Computed values

PET-MAD (a learned potential) gives oxygen chemisorbed on a one-atom-thick titanium overlayer on rhodium on the (0001) face of osmium an adsorption energy of oxygen at a coverage of 1/4 ML of -6.44 eV, a differential adsorption energy of oxygen on going from 1/4 to 1/2 monolayer of -6.46 eV, an oxygen adsorption energy for the coverage step from 1/2 to 1 ML of -5.78 eV and a frequency of the oxygen vibration normal to the surface at 1/4 ML coverage of 520 cm-1.
PET-MAD (a learned potential) predicts that the Ru (21-30) grain boundary (structure 2) with a vacancy at the loose site has a segregation energy per point defect of -1.15 eV, a γGB of 2.19 J m-2 and an excess free volume of 0.357 Å.
PET-MAD (a learned potential) gives a (10-11) grain boundary in Ru with O in hole 1, in a 3-fold cell a segregation energy per point defect of -0.721 eV and an excess free volume of 0.227 Å.
PET-MAD (a learned potential) gives Ge migration along O-Si⁴⁺-O at the Si(110)/SiO2 interface under -0.1% strain (model A, around site 19, Si-O-Si angles 139° and 147°) a ΔEf referenced to the same atom in the Si crystal of 4.69 eV and an energy barrier for the hop of 0 eV.